Calculated properties

1. Cr3P [I-4, no. 82], biaxially strained by +0.5% in the (001) plane: PBE (remark: doubtful) elastic strain energy 0.804 meV atom⁻¹, half-trace of the in-plane stress tensor (compression negative) 2.111 GPa
2. ordered Ba0.5Sr0.5TiO3 [Amm2, no. 38], +2.4% biaxial (001) strain at constant perpendicular cell length: PBEsol elastic strain energy 16.35 meV atom⁻¹, half-trace of the in-plane stress tensor (compression negative) 8.326 GPa
3. PtSi2C2Sn [Imm2, no. 44], +2% axial strain in the [100] direction: PET-OMat-S (machine-learned potential) elastic strain energy 4.620 meV atom⁻¹, longitudinal stress in uniaxial tension (+) or compression (−) 4.978 GPa
4. double perovskite Cs2NaBiI6, biaxially strained by +0.75% in the (111) plane: r2SCAN elastic strain energy 0.310 meV atom⁻¹, half-trace of the in-plane stress tensor (compression negative) 0.157 GPa
5. ordered In0.5Ga0.5Te [I222, no. 23], biaxially strained by -1.2% in the (001) plane: PBEsol elastic strain energy 1.915 meV atom⁻¹, half-trace of the in-plane stress tensor (compression negative) -0.833 GPa
6. Pb2HfTiO6 [Fm-3m], -0.75% biaxial strain in the (001) plane: PBEsol elastic strain energy 1.846 meV atom⁻¹, half-trace of the in-plane stress tensor (compression negative) -2.863 GPa
7. PbF2 [Fm-3m, no. 225], biaxially strained by +2.4% in the (001) plane: PET-OMAD-S (machine-learned potential) elastic strain energy 5.699 meV atom⁻¹, half-trace of the in-plane stress tensor (compression negative) 2.308 GPa
8. Pb3ZrTi2O9 [Pm, no. 6], +3.6% biaxial (001) strain at constant perpendicular cell length: PBEsol elastic strain energy 24.30 meV atom⁻¹, half-trace of the in-plane stress tensor (compression negative) 7.789 GPa
9. TaSbO5 [P2/m, no. 10], biaxially strained by +0.8% in the (001) plane: AM05 (remark: doubtful: it includes the strain energy of another functional's geometry) elastic strain energy 4.750 meV atom⁻¹
10. Ba2RuTaO6 [P4/mmm], +3% biaxial strain in the (001) plane: PET-OMat-S (machine-learned potential) elastic strain energy 25.41 meV atom⁻¹, half-trace of the in-plane stress tensor (compression negative) 9.307 GPa
11. Bi2Ru2O7 [Fd-3m], -1% biaxial strain in the (110) plane: LDA elastic strain energy 3.075 meV atom⁻¹, half-trace of the in-plane stress tensor (compression negative) -4.033 GPa
12. Ge [P4_32_12, no. 96], +1.5% axial strain in the [110] direction: PBE elastic strain energy 1.420 meV atom⁻¹, longitudinal stress in uniaxial tension (+) or compression (−) 1.411 GPa
13. ordered AlAs0.5Sb0.5 [R3m, no. 160], +1% axial strain in the [11-20] direction: r2SCAN elastic strain energy 0.772 meV atom⁻¹, longitudinal stress in uniaxial tension (+) or compression (−) 0.950 GPa
14. cubic SrTiO3 [Pm-3m], +1% biaxial strain in the (111) plane: RPBE elastic strain energy 2.575 meV atom⁻¹, half-trace of the in-plane stress tensor (compression negative) 3.288 GPa
15. ZrO2 [P42/nmc], -0.5% uniaxial strain along [110]: PET-OMat-S (machine-learned potential) elastic strain energy 0.365 meV atom⁻¹, longitudinal stress in uniaxial tension (+) or compression (−) -1.983 GPa
16. ordered Sc0.75Al0.25N [Pm, no. 6], biaxially strained by -2% in the (010) plane: SCAN (remark: doubtful: it includes the strain energy of another functional's geometry) elastic strain energy 3.536 meV atom⁻¹
17. W3Ag [P2/m], +3% biaxial strain in the (010) plane: EAM (force field) elastic strain energy 39.33 meV atom⁻¹, half-trace of the in-plane stress tensor (compression negative) 12.09 GPa
18. TaW3Mo2N6 [P3m1, no. 156], +1.6% biaxial (0001) strain at constant perpendicular cell length: PET-OMat-S (machine-learned potential) elastic strain energy 12.35 meV atom⁻¹, half-trace of the in-plane stress tensor (compression negative) 11.35 GPa
19. Cd4Hg2SSe5 [P3m1, no. 156], biaxially strained by +1.6% in the (11-20) plane: PBE+D3(BJ) elastic strain energy 2.527 meV atom⁻¹, half-trace of the in-plane stress tensor (compression negative) 1.016 GPa
20. ordered ZnSe0.2Te0.8 [Imm2, no. 44], biaxially strained by +1.5% in the (001) plane: PET-OMat-S+D3(BJ) (machine-learned potential) elastic strain energy 2.134 meV atom⁻¹, half-trace of the in-plane stress tensor (compression negative) 0.832 GPa
21. Co6TiSiGe5 [P6mm], +1.5% uniaxial strain along [0001], other dimensions held: MACE-MPA-0 (machine-learned potential) elastic strain energy 3.388 meV atom⁻¹, longitudinal stress in uniaxial tension (+) or compression (−) 5.453 GPa
22. ScGe2SbTe5 [P3m1, no. 156], biaxially strained by +1.2% in the (0001) plane: LDA elastic strain energy 2.347 meV atom⁻¹, half-trace of the in-plane stress tensor (compression negative) 1.075 GPa
23. Ni6AuCu2Sn3 [P-3m1, no. 164], biaxially strained by +1% in the (0001) plane: MACE-MPA-0 (machine-learned potential) elastic strain energy 2.346 meV atom⁻¹, half-trace of the in-plane stress tensor (compression negative) 2.682 GPa
24. K4BePAs [R3m], +2.25% shear strain between [1-100] and [0001]: PBE elastic strain energy 0.226 meV atom⁻¹, shearing stress 0.097 GPa